Simulation summary

Q: What does r2SCAN+rVV10 give for monoclinic CrPSe<sub>2</sub>S<sub>2</sub> (C2/m)?
A: The site magnetic moment (max.) is 2.77 μ_B, the saturation magnetization is 0.00 T and the energy of the lowest non-ferromagnetic order relative to the ferromagnetic state is -2 meV per magnetic atom.

Q: What does r2SCAN+rVV10 give for tetragonal Ti<sub>4</sub>Fe (I4/m)?
A: The site magnetic moment (max.) is 1.05 μ_B, the saturation magnetization is 0.10 T, the absolute spin polarisation at the Fermi level is 1 % and the energy of the lowest non-ferromagnetic order relative to the ferromagnetic state is 6 meV per magnetic atom.

Q: What does r2SCAN give for monoclinic Mn<sub>2</sub>GaGe (P2<sub>1</sub>)?
A: The site magnetic moment (max.) is 3.29 μ_B, the saturation magnetization is 0.00 T, the absolute spin polarisation at the Fermi level is 0.00 % and the energy of the lowest non-ferromagnetic order relative to the ferromagnetic state is -51 meV per magnetic atom.

Q: What does r2SCAN give for monoclinic CoTi<sub>2</sub>Te<sub>4</sub> (C2/m)?
A: The site magnetic moment (max.) is 1.65 μ_B, the saturation magnetization is 0.21 T, the absolute spin polarisation at the Fermi level is 99 % and the energy of the lowest non-ferromagnetic order relative to the ferromagnetic state is 4 meV per magnetic atom.

Task: estimate the r2SCAN result for orthorhombic europium thioaluminate (Fddd) (remark: the magnetic order is undecided).
Answer: site magnetic moment (max.) 6.88 μ_B and saturation magnetization 0.51 T

Task: estimate the r2SCAN result for Ba4ZnO (Cmcm).
Answer: site magnetic moment (max.) 0.23 μ_B, saturation magnetization 0.00 T, absolute spin polarisation at the Fermi level 0.00 % and energy of the lowest non-ferromagnetic order relative to the ferromagnetic state -29 meV per magnetic atom

Task: estimate the r2SCAN+U result for Cr2P4O13 (P21/c) (remark: the magnetic order is undecided).
Answer: site magnetic moment (max.) 2.41 μ_B, saturation magnetization 0.31 T and energy of the lowest non-ferromagnetic order relative to the ferromagnetic state -1 meV per magnetic atom

Q: What does r2SCAN+U+rVV10 give for Li4Co3Sb5O16 (Cm)?
A: The site magnetic moment (max.) is 2.60 μ_B, the saturation magnetization is 0.00 T and the energy of the lowest non-ferromagnetic order relative to the ferromagnetic state is -3 meV per magnetic atom.

Task: estimate the r2SCAN+rVV10 result for Ti2NbO6 (P42/mnm).
Answer: site magnetic moment (max.) 0.27 μ_B, saturation magnetization 0.12 T, absolute spin polarisation at the Fermi level 88 % and energy of the lowest non-ferromagnetic order relative to the ferromagnetic state 11 meV per magnetic atom

Q: What does r2SCAN+U give for triclinic NiVO<sub>3</sub> (P-1)?
A: The site magnetic moment (max.) is 1.65 μ_B, the saturation magnetization is 0.00 T and the energy of the lowest non-ferromagnetic order relative to the ferromagnetic state is -31 meV per magnetic atom.

Q: What does r2SCAN+U give for orthorhombic VW<sub>4</sub>O<sub>12</sub> (Fmm2) (remark: the magnetic order is undecided)?
A: The site magnetic moment (max.) is 1.76 μ_B, the saturation magnetization is 0.00 T, the absolute spin polarisation at the Fermi level is 0.00 % and the energy of the lowest non-ferromagnetic order relative to the ferromagnetic state is -2 meV per magnetic atom.

Q: What does r2SCAN+U give for K2CuF4 (Cmce) (remark: the magnetic order is undecided)?
A: The site magnetic moment (max.) is 0.79 μ_B, the saturation magnetization is 0.11 T and the energy of the lowest non-ferromagnetic order relative to the ferromagnetic state is 0.0 meV per magnetic atom.

Q: What does r2SCAN give for cubic Mg<sub>3</sub>MnS<sub>4</sub> (P-43m)?
A: The site magnetic moment (max.) is 4.24 μ_B, the saturation magnetization is 0.00 T and the energy of the lowest non-ferromagnetic order relative to the ferromagnetic state is -5 meV per magnetic atom.

Task: estimate the r2SCAN+rVV10 result for Ba4Mg (C2/m) (remark: the magnetic order is undecided).
Answer: site magnetic moment (max.) 0.15 μ_B, saturation magnetization 0.02 T and absolute spin polarisation at the Fermi level 16 %

Task: estimate the r2SCAN+rVV10 result for monoclinic tricobalt tetraselenide.
Answer: site magnetic moment (max.) 2.04 μ_B, saturation magnetization 0.00 T, absolute spin polarisation at the Fermi level 0.00 % and energy of the lowest non-ferromagnetic order relative to the ferromagnetic state -63 meV per magnetic atom

Q: What does r2SCAN give for hexagonal LaNi<sub>5</sub>In (P6<sub>3</sub>/mmc) (remark: the magnetic order is undecided)?
A: The site magnetic moment (max.) is 0.51 μ_B, the saturation magnetization is 0.16 T, the absolute spin polarisation at the Fermi level is 38 % and the energy of the lowest non-ferromagnetic order relative to the ferromagnetic state is 1 meV per magnetic atom.